Calculated properties

Au2SO3 (space group P2_1/c) by DFT (r2SCAN) -> density ρ 7.947 g/cm3, mean nearest-neighbour (NN) spacing 1.697 Å, a-axis length 5.020 Å, b 9.881 Å, c lattice constant 9.105 Å, cell angle beta (conventional cell) 118.7 degrees
CoGeSi (space group P63/mmc) by DFT (PBEsol) -> density ρ 6.246 g/cm3, mean nearest-neighbour (NN) spacing 2.375 Å, a-axis length 3.764 Å, c lattice constant 6.918 Å, average distance from the Ge site to its 14 nearest neighbors 2.875 Å